LAK on r²SCAN geometries predicts that an In atom (neighbours O at 2.04, 2.09, 2.10, 2.18 and 2.26 Å; nearest metal In at 3.13 Å; 4.93 Å from the defect) at an O vacancy (charge +1; the missing O was bonded to 2 Ga and 1 Zn; nearest metals Ga at 1.8 Å, Ga at 2.0 Å, Zn at 2.5 Å, Zn at 3.1 Å and In at 3.3 Å) in a-InGaZnO<sub>4</sub> model prepared by cooling at 270 K/ps (remark: not checked against measurements; a learned potential made the glass; the isotropic part lacks core polarization; this form is never the stable one in HSE06) has an isotropic hyperfine parameter a for In-115 of 65.0 MHz, a smallest-magnitude principal value of the ¹¹⁵In hyperfine tensor of 62.2 MHz, an intermediate-magnitude principal value of the ¹¹⁵In hyperfine tensor of 62.6 MHz and a ¹¹⁵In A-tensor principal value (largest by absolute value) of 70.2 MHz.
r²SCAN+rVV10 gives the reaction O-H* + Si2Cl6 → O-Si(SiCl3)Cl2* + HCl (first ligand exchange; SiCl3 = trichlorosilyl) on hydroxylated α-cristobalite SiO<sub>2</sub>(101) with 4.9 single silanols per nm² (surface cell area 1.63 nm²) a ΔE<sub>ZPE</sub> of the intrinsic activation barrier (adsorbed state → TS) of -0.06 eV, a ZPE contribution to the saddle-point energy relative to the separated reactants of -0.04 eV, a zero-point correction to E<sub>ads</sub> before reaction of 0.02 eV and a ΔZPE of reaction (separated reactants → separated products) of -0.11 eV.